Calculated properties

Q: What does r²SCAN give for Sc5Sb4Se (#87)?
A: The volume is 24 Å3/atom.

Q: What does r²SCAN give for the (311) surface of PtCu3 (Pm-3m) (6.6 Å film)?
A: The surface energy γ is 1.9 J/m^2.